We ran HSE06 on r²SCAN+rVV10 geometries on polar orthorhombic Hf0.5Zr0.5O2 with Ce substituting for 12.5% of the cations ((001) thin film, in-plane biaxial strain 0%, one Hf14Zr14Ce4O64 quasirandom supercell, homogeneous ferroelectric switching along the polar/spacer layer-exchange path) (remark: not checked against measurements) and found that its switching barrier is 40.1 meV per formula unit.

When the etch step (*Ge)GeH3 + H2O(g) → *GeH + GeH3(OH)(g) (H2O breaking the last Ge-Ge back bond) on hydrogen-terminated germanium (111) with one Ge-H bond per top-layer atom (1.25 nm² surface cell) is calculated with HSE06-D3(BJ)//r²SCAN+rVV10 (remark: not checked against measurements), the adsorption energy before reaction (negative if bound) is -0.12 eV, the reaction energy (from the separated reactants to the separated products) is 0.69 eV, the reaction energy (from the separated reactants to the adsorbed products, before desorption) is 0.39 eV and the desorption energy of the gaseous product is 0.30 eV.

We ran r²SCAN-D4//ωB97X-D3(BJ) on the gas-phase dissociative ionization e⁻ + Co(CO)(NO)(NMe3) → Co(CO)(NO) + NMe3⁺ + 2 e⁻ (remark: not checked against measurements) and found that its thermochemical threshold energy at 0 K is 8.93 eV.

When an O atom (bonded to 2 Ga and 1 Zn; 2.86 Å from the defect) at an O vacancy (charge +2; the missing O was bonded to 2 Ga and 2 Zn; nearest metals Ga at 2.0 Å, Zn at 2.4 Å, Ga at 2.8 Å, Zn at 2.9 Å and Zn at 3.3 Å) in amorphous 1:4:1 indium-gallium-zinc oxide is calculated with HSE06 on r²SCAN geometries (remark: such values missed their lab check; a learned potential made the glass), the quadrupole coupling C_Q of ¹⁷O is 6.28 MHz.

We ran DFT (r2SCAN) on a strontium–nitrogen defect pair (Sr_Hf–N_O) in m-hafnium(IV) oxide (charge state +3, at the O site coordinated by 3 Hf at 2.04–2.14 Å) (remark: such values missed their lab check) and found that its initial-state O 1s binding-energy shift from the perfect crystal (one atom 1.6 Å from the defect's centre) is 4.67 eV, its initial-state O 1s binding-energy shift from the perfect crystal (one atom 1.7 Å from the defect's centre) is 4.74 eV, its initial-state O 1s binding-energy shift from the perfect crystal (one atom 2.9 Å from the defect's centre, the 3rd highest in value of 3 sorts there) is 0.17 eV, its initial-state O 1s binding-energy shift from the perfect crystal (one atom 2.9 Å from the defect's centre, the 2nd highest in value of 3 sorts there) is 0.29 eV, its initial-state O 1s binding-energy shift from the perfect crystal (one atom 2.9 Å from the defect's centre, the highest in value of 3 sorts there) is 1.09 eV and its initial-state O 1s binding-energy shift from the perfect crystal (one atom 3.1 Å from the defect's centre) is 0.95 eV.

We ran r²SCAN molecular dynamics on the recoil ejection of MgF from the surface of initially bare MgO(100) surface with O replaced by 2 F (5.7 per nm²) (one trajectory at a recoil energy of 16.85 eV, collective outward-normal kick to MgF including bridging ligands, 1 Mg-O, 3 Mg-F and 2 F-Mg surface bonds, Mg 0.16 Å below the highest atom, 1.41 nm² cell, 0 K) and found that its greatest force pulling the MgF back is 4.20 eV/Å, its rise of the MgF at the greatest force is 1.55 Å, its angle of its flight from the normal (as the MgF comes clear) is 34 degrees, its kinetic energy of its lateral motion (as the MgF comes clear) is 0.35 eV, its kinetic energy of its rotation and vibration (as the MgF comes clear) is 0.69 eV and its kinetic energy of the slab (as the MgF comes clear) is 2.96 eV.

We ran DFT (r2SCAN) on Mo substituting for W at the (114)[1-10] symmetric tilt grain boundary in C11b WSi2 (substituting for W 1.1 Å from the boundary plane, one solute atom per 0.82 nm²) (remark: not checked against measurements) and found that its segregation energy from a substitutional site in bulk WSi2 (negative if bound) is -0.05 eV.

We ran RPBE on r²SCAN geometries on gallium diffusion by exchange with a vacancy in OsAl (space group Pm-3m) (on the Os sublattice, in a pair with one Os vacancy) (remark: the same calculation in r2SCAN missed its lab check; an upper bound) and found that its activation energy of diffusion at a fixed vacancy concentration is 2.65 eV.

We ran hybrid DFT (HSE06) on a zirconium–gallium defect pair (Zr_Al–Ga_Al) in wurtzite aluminium nitride (space group P63mc) (charge 0, spin 1/2, about Cs symmetry, nucleus: Zr with 5 N at 2.06 to 2.72 Å, part of the defect and with the most spin) (remark: hardly checked against measurements for such a metal; much of the isotropic part may be the PAW potential's error; the isotropic part is numerically unsure by about 3 MHz; the orbital term is left out, and may be large; the isotropic part lacks core polarization) and found that its isotropic ⁹¹Zr hyperfine coupling a is 86.5 MHz.

We ran r²SCAN+rVV10 on a single Ni adatom at an A step (with a square microfacet) of Ir(111) (remark: this method missed its lab check on metal adatoms; functionals disagree on its spin) and found that its adsorption energy at the step's foot, from the free atom (negative if bound) is -5.232 eV.

When antimony impurity atoms dissolved in IrO2 (iridium(IV) oxide) (space group P42/mnm) (element-rich limits at μ_i = μ_i(pure element) or where a vacancy formation energy reaches zero, other compounds neglected) is calculated with RPBE on r²SCAN geometries (remark: the same calculation in r2SCAN missed its lab check; this route is in doubt), the equilibrium activation energy of diffusion by Ir vacancies, from its most stable site (Ir-rich) is 6.17 eV and the equilibrium activation energy of diffusion by Ir vacancies, from its most stable site (O-rich) is 4.34 eV.

We ran optB88-vdW//rev-vdW-DF2 on dissociation of adsorbed SiH3Cl into adsorbed SiH3 and adsorbed Cl on Ni-terminated δ-Ni2Si(100), axes ordered b < a < c, at a CH2CHCH2 precoverage of 2.9 nm⁻² (surface cell area 1.05 nm²) (remark: the same calculation in rev-vdW-DF2 missed its lab check on clean surfaces' barriers; the barrier may be too high, as the path starts above the reactants' lowest state; the layer rearranges into a higher form than its reference, and a lower one may exist; the barrier may be too low, as DFT didn't follow the whole path) and found that its energy of the transition state relative to the gas-phase reactant is -0.16 eV and its energy of the transition state less that on the clean surface, both relative to the gas is 0.89 eV.

We ran r²SCAN-D4/SMD//B3LYP-D4 with 12 explicit outer waters on the aqueous equilibrium [Ge(OH)6]²⁻ + C9H7NO ⇌ [Ge(C9H6NO)(OH)5]²⁻ + H2O (ligand, in any protonation state: 8-hydroxyquinolinate) (remark: not checked against measurements, and ωB97M-V/SMD's mean absolute error on binding constants is 2.5 log units) and found that its log10 of the equilibrium constant at 25 °C is 2.8.

When a Zn atom (bonded to 4 O at 1.94 to 2.13 Å) in amorphous indium zinc oxide with an atomic In:Zn ratio of 1:5 (defect-free, melt-quenched sample 5) is calculated with HSE06 on r²SCAN geometries (remark: such values missed their lab check; a learned potential made the glass), the quadrupole coupling C_Q of ⁶⁷Zn is 26.8 MHz.

We ran binary-encounter-Bethe (BEB) theory on G0W0 levels//ωB97X-D3(BJ) on gaseous 4-MeOC6H4NH2 (name: 4-methoxyaniline) (remark: not checked against measurements) and found that its total electron-impact ionization cross section at 8 eV is 0.117 Å², its total electron-impact ionization cross section at 10 eV is 0.709 Å², its total electron-impact ionization cross section at 12 eV is 1.64 Å², its total electron-impact ionization cross section at 15 eV is 3.70 Å², its total electron-impact ionization cross section at 20 eV is 8.00 Å² and its total electron-impact ionization cross section at 30 eV is 14.6 Å².

When the reaction Si-O + H2 → Si-H + H-O of one molecule with one Si-O bond in SiOₓ (amorphous, x = 1.75, cell formula Si40O70) (at one Si–O bond (1.65 Å) chosen for its low-lying transition state, where the attacked Si has 3 O and 1 Si neighbors and the leaving O has 2 Si neighbors and a bond angle of 135°) is calculated with PBE0-D3(BJ) on r²SCAN+rVV10 geometries (remark: the same calculation in r2SCAN+rVV10 missed its lab check on reaction energies; the glass is a bond-switching model), the reaction energy (from the free gas and the empty glass, negative if favourable) is 0.52 eV.